DFT results

formula & case & method & length of the shortest In–OH bond [Å] & length of the longest indium–hydroxide bond [Å] & shortest indium–water bond length [Å] & maximum In–O distance to coordinated water [Å] \\
\hline
[In(OH)3(H2O)3] species in an aqueous medium & singlet with an octahedral ligand arrangement & B3LYP-D4/C-PCM with no outer waters & 2.082 & 2.106 & 2.360 & 2.403 \\